Formula; Space group; Case; Theory; Remark; Result
Br-covered Si(111); -; reaction H(g) + Br* → HBr(g) (abstraction by a radical) at a surface Si atom, 1.15 nm² cell; HSE06-D3(BJ)//r2SCAN+rVV10 with a CCSD(T) cluster correction; not checked against measurements; "reaction energy with both reactants and products at infinite separation -0.37 eV; energy of reaction from isolated reactants to adsorbed products, before any product desorbs -0.66 eV; E_des (product) 0.29 eV"
(2×2)-O/Ru(0001) with 1/4 ML of O at hcp sites; -; reaction SiMe3(NMe2) → SiMe3* + NMe2* (SiMe3(NMe2) = (dimethylamino)trimethylsilane), supercell area of 1.01 nm²; RPBE//r2SCAN+rVV10; "r2SCAN+rVV10 missed its lab check on barriers; a higher saddle may lie on the way"; "surface reaction barrier starting from the adsorbed state 1.12 eV; ΔETS (vs. separated reactants) 1.87 eV"
gas-phase reaction Ti(OiPr)4 → Ti(OH)(OiPr)3 + propene; -; -; r2SCAN-D4//PBE0-D3(BJ); not checked against measurements; HTS − H_reactants at 298 K, single step 228.0 kJ/mol
SiO2(101) (α-cristobalite, OSiMe3: 2.4 nm⁻², OH: 2.4 nm⁻²); -; intact adsorbed HfBr4, adsorption density 0.61 nm⁻²; r2SCAN on r2SCAN+rVV10 geometries; one of several forms of this termination; vacuum level with the adsorbate relative to that of the adsorbate-free surface 0.49 eV
bare a-InGaZnO4; -; "Si atom (in C6H18N3Si; bonded to 3 N, and to O of the surface) of reacted SiH(NMe2)3 (split into C6H18N3Si (on O and Zn) and H (on Ga)), adsorption density 0.86 nm⁻²"; r2SCAN ΔSCF on r2SCAN+rVV10 geometries; "not checked against measurements; one small patch, and a learned potential made the glass; other products may be lower"; "core-level Si 2p3/2 binding-energy shift (relative to Si bonded to H and 3 N in gaseous SiH(NMe2)3) 1.32 eV; initial-state part of the Si 2p3/2 shift (relative to Si bonded to H and 3 N in gaseous SiH(NMe2)3) 2.23 eV; final-state (screening) part of the Si 2p3/2 shift (relative to Si bonded to H and 3 N in gaseous SiH(NMe2)3) -0.91 eV"
elementary step Ti(CH3)(NH3)Cl3* → Ti(NH3)Cl3* + CH3* on TiN(100) with mixed N/Ti termination; -; -; r2SCAN+rVV10//rev-vdW-DF2; this method puts whole depositions too far uphill; ΔrE for separately adsorbed species 0.74 eV
Si+Ti co-substituted ZrO2 with the tetragonal P42/nmc structure (cation-site fractions: 6.25% Si, 6.25% Ti); -; zero external stress, random alloy modelled by one Zr28Si2Ti2O64 SQS; HSE; "the same calculation in r2SCAN+rVV10 missed its lab check; the tetragonal cell is distorted, and is tetragonal only on average; the cell is held, and may deform if free"; "average low-frequency dielectric constant at constant strain 33.4; lowest principal low-frequency permittivity at constant strain, electronic plus ionic 19.1; intermediate principal static κ at fixed strain 37.4; largest principal low-frequency dielectric constant, clamped (fixed strain) 43.7"
H-elimination step cyclo[C(CC)CHCH(O)CHCHCH]* → cyclo[C(CC)CCH(O)CHCHCH]* + H* on an Mo(111) slab; -; -; rev-vdW-DF2; -; "d(C–H) at the transition state for the bond being cleaved 1.71 Å; magnitude of the TS imaginary frequency with the slab atoms held fixed 815 cm⁻¹; q_Bader(ads) at the TS -2.81 e; ZPE correction to the forward barrier -0.12 eV"
the reaction CNH* → NH* + C* on Mo/N-terminated β-Mo2N(001); -; -; r2SCAN+rVV10//rev-vdW-DF2; "the same calculation in rev-vdW-DF2 missed its lab check; the program warned about an electronic state; the saddle has no imaginary mode on a rigid slab"; forward barrier Ea,fwd, referenced to the adsorbed reactant 1.49 eV
In-doped antipolar orthorhombic Pbca Hf0.5Zr0.5O2 with 18.8% In on the cation sites and 4.69% charge-compensating O vacancies on the O sites; -; zero external stress, random alloy modelled by one Hf13Zr13In6O61 SQS; r²SCAN; "not checked against measurements; the polar phase is strongly distorted; a more distorted form of the stress-free polar phase is lower"; E − E_Pca2_1 -21.8 meV per formula unit
m-Hf0.5Zr0.5O2 (010) slab in vacuum (P21/c, 6 cation layers); -; alternating Hf/Zr layers, coverage of 4 H2O per 27 Å² surface cell on each side; HSE06 on r2SCAN+rVV10 geometries; the same calculation in r2SCAN+rVV10 missed its lab check; "E_surf (mean of both faces, relative to the crystal and free H2O at 0 K) -0.76 J/m2; binding energy per adsorbed H2O relative to the pristine film (negative for favorable binding) -0.876 eV"
H/Ge(100)-(2×1) (1 H per dimer atom) vs a-SiO2 (OH density 4.1 nm⁻²); -; initial uptake of SiH3Cl with no inhibitor, 10 Pa precursor partial pressure; transition-state theory on r2SCAN+rVV10 (no better than guessing on published processes); "this method missed its lab check on sticking probabilities; first steps on ideal surfaces, not a film's selectivity; one patch of a glass that a learned potential made; the slab has a lower form; this approach missed its lab check on selectivity"; "common logarithm of the H-terminated Ge to SiO2 uptake-rate ratio at T = 400 °C -5.7; common logarithm of the H-terminated Ge to SiO2 uptake-rate ratio at T = 500 °C -4.7; common logarithm of the H-terminated Ge to SiO2 uptake-rate ratio at T = 600 °C -4.0"
Cl on O's site in amorphous Ga2O3; -; at an O site originally bonded to Ga at 1.86 Å, Ga at 1.94 Å, Ga at 2.05 Å, Ga at 2.08 Å; HSE06 (relaxed in HSE06); "a learned potential made the glass; not checked against measurements; one site in one model; the ion has left its site, so it's more like an interstitial near a neutral vacancy; includes a lasting rearrangement of the glass; a lower form of another sort isn't counted"; (1-/1+) thermodynamic transition level below the conduction band edge 0.08 eV
amorphous indium gallium zinc oxide with an atomic ratio of In:Ga:Zn = 10:1:1; -; "Ga atom (bonded to 4 O; 3.62 Å from the defect) at an O vacancy (charge +2; the missing O was bonded to 2 In, 1 Ga and 1 Zn; nearest metals Zn at 1.9 Å, In at 2.3 Å, In at 2.5 Å, Ga at 2.5 Å and Ga at 3.6 Å)"; HSE06 on r2SCAN geometries; "such values missed their lab check; a learned potential made the glass; the sign means little, as η is near 1"; NQCC C_Q for Ga-71 -15.6 MHz
amorphous HfO2 with a surface OH density of 6.7 nm⁻²; -; "O atom (in ClMoO2; bonded to Mo) of the adsorbed product of the step O-H* + MoO2Cl2 → O-MoO2Cl* + HCl, adsorption density 0.84 nm⁻²"; r2SCAN+rVV10; "one small patch, and a learned potential made the glass; the product may have lower forms"; "internuclear distance of the oxygen-molybdenum bond 1.68 Å; height along the surface normal, measured from the adsorbate-free slab's topmost heavy atom 1.5 Å"
reaction Cu(Cp)* → Cu* + (Cp)* on Al-terminated θ-CuAl2(001); -; -; harmonic transition-state theory on optB88-vdW//rev-vdW-DF2; "the same calculation in rev-vdW-DF2 missed its lab check on barriers; the surface itself rearranges; the saddle has no imaginary mode on a rigid slab"; log₁₀(k_−1/s⁻¹), reverse step, per site with θ = 1 for each reacting adsorbate, T = 300 °C 9.4
CH3C-precovered Ir(111) (3.7 CH3C per nm²) with adsorbed Ir(CH2CHCH2)3; -; A = 1.61 nm²; RPBE//rev-vdW-DF2; "the same calculation in rev-vdW-DF2 missed its lab check on clean surfaces; it binds differently on the clean surface"; ΔΔE_ads vs. clean surface (positive = weaker binding) 0.82 eV
wurtzite zinc oxide; P63mc, no. 186; P dopant on a Zn site (P_Zn), direction-averaged, q = +3, n_def = 1e20 cm⁻³, carrier-phonon scattering not included; PBEsol (partly with r2SCAN force constants) + T-matrix and Boltzmann transport; "the same calculation in r2SCAN missed its lab check on dopants that give free carriers; the defect's scattering is probably a little low"; "drop in κ_lat at T = 300 K 52 %; defect contribution to the thermal resistivity at 300 K 23 m K/kW"
aqueous [TaCl2(OH)3(H2O)]; -; octahedral, singlet; B3LYP-D4/C-PCM with no outer waters; -; "smallest bond length between Ta and Cl 2.452 Å; length of the longest tantalum–chlorine bond 2.477 Å; shortest tantalum–hydroxide bond length 1.875 Å; maximum Ta–OH bond distance 1.918 Å; tantalum–water bond length 2.267 Å"
Si–C bond scission in SiF3-CH3, a molecular model of low-k organosilicate glass, via acidic hydrolysis with H3O⁺ in water; -; no further explicit waters, etchant at 1 mol/L, direct path with no adduct; r2SCAN-D4/SMD//B3LYP-D4; "this method missed its lab check; the change with temperature is unreliable; with so few waters the separated reactants lie too high, so the etchant seems too reactive"; "log10 of the reaction rate per bond in 1/s from the Eyring equation at 80 °C with 1 M etchant -14.1; log10 of the reaction rate per bond in 1/s from the Eyring equation at 160 °C with 1 M etchant -10.2"
CHCHCHCHCHCH adsorbed on the Rh(111) surface; -; -; rev-vdW-DF2; -; "net adsorbate charge (Bader partitioning of the electron density) -0.39 e; work function change upon adsorption at one adsorbate per 1.01 nm² -0.97 eV; ω_max of the adsorbate (harmonic) 3042 cm⁻¹"
substitutional C at the Si site 1.6 Å below the Ni/Si-terminated NiSi(010) surface; -; unit cell with b < a < c; RPBE on rescaled rev-vdW-DF2 geometries; "the same calculation in rev-vdW-DF2 missed its lab check on pure metals; metastable, as a structure with a displaced host atom lies lower"; "E_sub (C from CH4(g) − 2 H2(g), Si to Si(s)) 4.12 eV; segregation energy relative to the equivalent site 5.0 Å below the surface (negative if this site is favored) -0.39 eV"
5-layer stack of BN in Ab Ca Ab Ca Ab stacking; -; stacking order: bottom → top, anions: uppercase; rev-vdW-DF2 with spin-orbit coupling; not checked against measurements; theoretical band gap Eg 4.34 eV
amorphous indium gallium zinc oxide with an atomic ratio of In:Ga:Zn = 1:2:1; -; "Ga atom (bonded to 5 O; 2.98 Å from the defect) at interstitial H (charge -1; as a hydroxyl; nearest metals Zn at 2.3 Å, Ga at 2.4 Å, Zn at 2.9 Å, In at 2.9 Å and Ga at 3.0 Å)"; r²SCAN; "such values missed their lab check; a learned potential made the glass; metals trap two of the electrons, and in HSE06 such forms are almost never as stable as charge +1; includes a lasting rearrangement of the glass"; "NQCC C_Q for Ga-71 -11.6 MHz; quadrupole asymmetry parameter η 0.46"
initially bare Cu(100), after adsorbing 23.7 O per nm²; -; removal of one surface atom as CuO(g), 1.01 nm² cell; r2SCAN+rVV10; "not checked against measurements; a rebuilt layer, which a real surface needn't reach; an upper bound; its electronic state is in doubt; r2SCAN+rVV10's magnetism here may be an artefact"; removal energy at the easiest site found, with any ligands taken from the surface 5.81 eV
solid Al(C17H32N3)(Me)2 (C17H32N3 has SMILES CCN(CC)C(=NC1CCCCC1)[N-]C1CCCCC1); -; molecular crystal, space group C2/c, 2 formula units per primitive cell; r2SCAN-D4//rev-vdW-DF2; "the same calculation in rev-vdW-DF2 missed its lab check on differences between like compounds; melting and decomposition are ignored; this method overstates metal-organics' vapor pressures, on average over tenfold"; "decadic logarithm of the saturation pressure p_sat in Pa at 25 °C -3.6; decadic logarithm of the saturation pressure p_sat in Pa at 150 °C 2.7; decadic logarithm of the saturation pressure p_sat in Pa at 200 °C 4.3; decadic logarithm of the saturation pressure p_sat in Pa at 250 °C 5.5; T_sub at a vapor pressure of 1 Torr 407 K"
otherwise H-terminated Ge(110); -; "reaction SiCl2(g) → SiCl2* (addition to dangling bonds; the Si atom bridges the two sites) at two bonded surface atoms (bare Ge and bare Ge), surface supercell of 1.36 nm²"; r2SCAN+rVV10; not checked against measurements; energy change on going from the separated reactants to the product -1.85 eV
bare AlN(10-10); -; "reaction Ga(CH3)3(g) → Ga(CH3)2* + CH3* (dissociative adsorption; Ga(CH3)2 goes to the N atom and CH3 to the Al atom) at two bonded surface atoms (bare Al and bare N), surface supercell of 1.23 nm²"; r2SCAN+rVV10; not checked against measurements; energy change on going from the separated reactants to the product -2.51 eV
gaseous ZnMe2(NHMe2)⁺; -; doublet, cation of: (dimethylamine)dimethylzinc; ωB97X-D3(BJ); -; zero point energy (ZPE) 4.506 eV
(110) surface of NiAl with 4.3 terrace F per nm²; -; etch step *NiF + *F → NiF2(g) (the Ni is an adatom, and takes F from the terrace), cell area 0.92 nm²; RPBE//r2SCAN+rVV10; "not checked against measurements; a higher saddle may lie on the way; the open-shell product is less sure"; effective activation energy Ea,eff (largest uphill climb from any state to a later one, desorption included) 2.68 eV
3C-silicon carbide; F-43m, no. 216; Te dopant on a C site (Te_C), charge state +2, free-carrier scattering neglected, defect concentration 1 × 10²⁰ cm⁻³; r2SCAN + T-matrix and Boltzmann transport; "this method missed its lab check on dopants that give free carriers; the defect's scattering is probably a little low"; "average phonon-defect scattering rate at 2 THz 1.9 ns⁻¹; average phonon-defect scattering rate at 3 THz 24 ns⁻¹; average phonon-defect scattering rate at 4 THz 620 ns⁻¹; average phonon-defect scattering rate at 6 THz 90 ns⁻¹; average phonon-defect scattering rate at 8 THz 110 ns⁻¹; average phonon-defect scattering rate at 12 THz 120 ns⁻¹"
P_Si–H complex near the Si(001)/SiO2 interface; -; at a depth of 3.7 Å in the Si from interface 1; HISS; "one site in one model; the same calculation in HSE06 missed its lab check"; Fermi energy relative to the Si VBM at which charge states +2 and 0 are equally stable 0.39 eV